Computed values

Formula & Symmetry & Case & Method & net magnetization [μ_B/atom] \\
\hline
PdNiGeSi & - & (010) surface slab, thickness: approx. 12 Å, indexing: ordered cell, substitution: Ta for outermost Ge & DFT-PBE & 0.13 \\
MnBi2Se2Te2 & R-3m, rhombohedral & freestanding sheet, layer count 1 & LDA (VWN) & 0.71 \\